Computed values

We ran PBEsol on rescaled r2SCAN geometries on the Ag-Cl complex formed by replacing two Cu atoms with one Ag and one Cl in copper [Fm-3m] (108-site supercell) (remark: not checked against measurements; only an order of magnitude, with no vibrational entropy) and found that its log10 of the equilibrium pairing constant (the pairs' concentration over the product of the lone atoms', all per host atom, in dilute solution at 100 °C) is 2.3 and its log10 of the equilibrium pairing constant (the pairs' concentration over the product of the lone atoms', all per host atom, in dilute solution at 400 °C) is 1.9.